{"compound": "otherwise H-covered Si(001)-2×1", "system": "band of the symmetric Ge-H stretch of GeH3 bonded to Ge (one mode per cell) at the reacting site after the step Ge2H6(g) → GeH3* + GeH3* (at neighbouring atoms of two dimers in one row (bare Si and bare Ge)), 2.4 nm² cell", "method": "r2SCAN+rVV10", "remark": "the product may have lower forms", "harmonic vibrational frequency [1/cm]": 2121, "fundamental frequency in the Morse oscillator model [1/cm]": 2043, "harmonic frequency of the deuterated isotopologue (D replacing H) [1/cm]": 1503}
{"compound": "AlH3(N(CH3)3) adsorbed on the Co(0001) surface", "method": "r2SCAN+rVV10//rev-vdW-DF2", "remark": "the same calculation in rev-vdW-DF2 missed its lab check", "surface binding energy of the adsorbate, E_b (negative if bound) [eV]": -3.05, "ΔE_form (ref. Al(s), CH4(g), NH3(g), H2(g)) [eV]": -0.12}
{"compound": "ferroelectric Pca21-phase HfO2 with uncompensated V_O (6.25% of O sites)", "system": "Hf32O60 cell, zero applied stress, homogeneous P reversal with polar → spacer and spacer → polar layer transformation", "method": "LDA", "remark": "the same calculation in r2SCAN+rVV10 missed its lab check; real films switch at far lower fields", "forward intrinsic coercive field (maximum-slope estimate from the switching path) [MV/cm]": 18.0, "intrinsic coercive field for backward switching, from the steepest slope of the energy path [MV/cm]": 12.0}
{"compound": "thermal ALD process for Al3Sc with ScBr3 as the first precursor and AlH(CH3)2 as the second reactant on Al- and Sc-co-terminated Al3Sc(111)", "system": "doses: 10 Pa for 2 s then 100 Pa for 10 s, with 5 s purges", "method": "a mean-field microkinetic model on rev-vdW-DF2 (worse than guessing on published processes)", "remark": "this model missed its lab check; saturation is unsure, as dense layers rebuild the surface; the cycles deposit an excess of the co-reactant's metal, with solid C favoured; the co-reactant alone keeps depositing its own metal", "net areal density of Al atoms added per cycle at 400 °C [atoms/nm²]": 290, "net areal density of Sc atoms added per cycle at 400 °C [atoms/nm²]": 0.00}
{"compound": "P2 on the Ru/Si-terminated CsCl-type RuSi(110) surface", "method": "optB88-vdW//rev-vdW-DF2", "remark": "the same calculation in rev-vdW-DF2 missed its lab check", "E_form using PH3 gas and H2 gas as references [eV]": -1.50}
{"compound": "amorphous In-Ga-Zn-O (In:Ga:Zn = 2:2:1)", "system": "O atom (bonded to 2 In and 1 Ga; 3.76 Å from the defect) at interstitial H (charge -1; as H on metal; nearest metals Ga at 1.8 Å, Zn at 1.9 Å, In at 2.0 Å, Ga at 3.3 Å and Zn at 3.7 Å)", "method": "r²SCAN", "remark": "not checked against measurements; a learned potential made the glass; usually not the lowest form at this charge; without the cell's charged background, about 0.2 eV higher per unit of positive charge; with the core hole its sign may differ", "initial-state ΔBE(O 1s) vs. the O mean in the defect-free film [eV]": 0.27, "initial-state contribution to the O 1s binding energy shift, referenced to the same atom with no defect present [eV]": -0.01}
{"compound": "gaseous Zr(CH2Ph)Cl3", "system": "name: (benzyl)trichlorozirconium", "method": "B2GP-PLYP-D3(BJ)//ωB97X-D3(BJ)", "remark": "not checked against measurements", "first vertical ionization energy [eV]": 8.56, "adiabatic IP (cation undergoes rearrangement) [eV]": 7.61, "adiabatic EA (anion rearranges during geometry optimization) [eV]": 1.24, "vertical electron detachment energy of the rearranged anion [eV]": 1.66}
{"compound": "dehydrated amorphous SiO2 with strained, exposed Si sites and 1.4 free OH/nm²", "system": "Si atom (in H5Si2; bonded to 3 H and Si) of reacted Si2H6 (split into H5Si2 (on O) and H (on Si)), coverage 0.69 × 10¹⁴ cm⁻²", "method": "HSE06 ΔSCF on r2SCAN+rVV10 geometries", "remark": "not checked against measurements; one small patch, and a learned potential made the glass; the surface is metastable, as it has a lower form; other products may be lower", "Si 2p3/2 core-level shift (CLS) from the line of Si with bonds to 3 H and to Si in gas-phase Si2H6 [eV]": -0.75}
{"compound": "clean m-ZrO2(-111)", "system": "C atom (bonded to 2 H, O and C) of intact adsorbed EtOH, coverage 0.75 × 10¹⁴ cm⁻²", "method": "HSE06 ΔSCF on r2SCAN+rVV10 geometries", "remark": "its lab check passed, but had no case like this", "C 1s core-electron binding energy (CEBE) from the adsorbate-free substrate's vacuum level on a scale anchored to one measured line [eV]": 291.88}
{"compound": "gaseous AlHBr2", "system": "N2 bath gas at 100 Pa, reactant at 10 Pa", "method": "unimolecular rate theory on r2SCAN-D4//PBE0-D3(BJ)", "remark": "the same calculation in ωB97M-V missed its lab check on main-group rates", "log10 of the summed rate of all one-step unimolecular decomposition pathways in s⁻¹ at 100 °C": -22.7, "log10 of the summed rate of all one-step unimolecular decomposition pathways in s⁻¹ at 200 °C": -15.5, "log10 of the summed rate of all one-step unimolecular decomposition pathways in s⁻¹ at 300 °C": -10.9, "log10 of the summed rate of all one-step unimolecular decomposition pathways in s⁻¹ at 400 °C": -7.7, "thermal decomposition temperature, defined by k = 0.01 s⁻¹ for total one-step unimolecular decomposition [°C]": 715}
{"compound": "Ni", "space_group": "Fm-3m", "system": "solute Cd on the (111) surface, unreconstructed, with the A step (close-packed, with a square microfacet), on the vicinal (557) surface with terraces 12.0 Å wide, one Cd per 7.3 Å of step, with Cd as an adatom on the terrace, in an fcc hollow", "method": "r2SCAN+rVV10 on rescaled PBEsol geometries", "magnetic moment on the Cd atom [Bohr magnetons]": 0.0}
{"compound": "gas-phase ion-pair formation e⁻ + WCl5(NHMe) → WCl4(NHMe)⁺ + Cl⁻ + e⁻", "method": "ωB97M-V//ωB97X-D3(BJ)", "remark": "not checked against measurements", "0 K thermochemical threshold energy [eV]": 6.57}